Computed values

Crystal & Case & Method & Remark & Result \\
\hline
a-Si4O5N2 & reaction Si-N + HCl → Si-Cl + H-N of one molecule with one Si-N bond, at one 1.84 Å bond picked for a low product, with the attacked Si bonded to 3 O and 1 N, and the leaving N to 3 Si at angles of 110° and 142° to the bond, before the molecule comes & r2SCAN+rVV10 & a learned potential made the glass & Bader effective charge of the Si being attacked 3.19 e; q_Bader(leaving N) -2.26 e \\
regular-density glassy SiO2 (structure created by bond switching) & reaction Si-O + HCl → Si-Cl + H-O of one molecule with one Si-O bond, at the transition state, at one 1.63 Å Si–O bond picked for a low product, with the attacked Si bonded to 4 O, and the leaving O to 2 Si at 130° to the bond & r2SCAN+rVV10 & the glass is a bond-switching model & Bader effective charge of the Si being attacked 3.22 e; q_Bader(leaving O) -1.57 e; Bader charge of the chlorine from the molecule -0.68 e; net Bader charge on the transferring H 0.64 e \\
a-Zn2SiO4 & reaction Si-O + H2 → Si-H + H-O of one molecule with one Si-O bond, at one 1.68 Å bond picked as typical, with the attacked Si bonded to 4 O, and the leaving O to 1 Si and 3 Zn at angles of 87°, 108° and 108° to the bond, at the transition state & r2SCAN+rVV10 & a learned potential made the glass; other bonds change too; reducing the cations instead may be far more favourable; the highest of 2 saddles & Bader effective charge of the Si being attacked 3.10 e; q_Bader(leaving O) -1.28 e; Bader charge of the molecule-derived attacking H -0.64 e; net Bader charge on the transferring H 0.62 e \\
amorphous Si40O40N18C10H14 cell representing SiOCN with 11 at.% H & reaction Si-C + CH3OH → Si-OCH3 + H-C of one molecule with one Si-C bond, before the molecule arrives at one representative 1.84 Å Si–C bond, attacked Si coordinated by 1 O and 3 C, leaving C by 2 H and 2 Si at 105°, 109° and 114° to that bond & r2SCAN+rVV10 & the glass is a bond-switching model & Bader effective charge of the Si being attacked 2.88 e; q_Bader(leaving C) -1.48 e \\
hydrogenated amorphous silicon, with 10% H (modelled as H12Si108) & reaction Si-H + HBr → Si-Br + H2 of one molecule with one Si-H bond, at one 1.5 Å bond picked for a low product, with the attacked Si bonded to 1 H and 3 Si, and the leaving H to 1 Si, in the product & r2SCAN+rVV10 & a learned potential made the glass & Bader effective charge of the Si being attacked 0.44 e; Bader charge of the bromine from the molecule -0.67 e \\
Si28B6P4O75 model of BPSG with three B and two P for every 14 Si & reaction Si-O + HBr → Si-Br + H-O of one molecule with one Si-O bond, at one 1.62 Å bond picked for a low transition state, with the attacked Si bonded to 4 O, and the leaving O to 1 B and 1 Si at an angle of 123° to the bond, in the product & r2SCAN+rVV10 & the glass is a bond-switching model; other bonds change too & Bader effective charge of the Si being attacked 3.14 e; q_Bader(leaving O) -1.47 e; Bader charge of the bromine from the molecule -0.68 e; net Bader charge on the transferring H 0.64 e \\
silicon-rich amorphous SiN:H containing 13 at.% hydrogen (modeled as Si52N56H16) & reaction Si-H + NH3 → Si-NH2 + H2 of one molecule with one Si-H bond, at one 1.48 Å bond picked as typical, with the attacked Si bonded to H at 1.48, N at 1.75, N at 1.76 and Si at 2.25 Å, and the leaving H to 1 Si, before the molecule comes & r2SCAN+rVV10 & the glass is a bond-switching model & Bader effective charge of the Si being attacked 1.90 e; q_Bader(leaving H) -0.66 e \\
P-doped amorphous SiO2 (PSG) with eight Si atoms for every P atom (simulation cell Si32P4O74) & reaction Si-O + H2S → Si-SH + H-O of one molecule with one Si-O bond, no molecule present yet, one scissile bond of 1.62 Å chosen for a low-energy TS, Si to be attacked linked to 4 O, leaving-group O linked to 2 Si at 132° to that bond & r2SCAN+rVV10 & the glass is a bond-switching model & Bader effective charge of the Si being attacked 3.27 e; q_Bader(leaving O) -1.62 e \\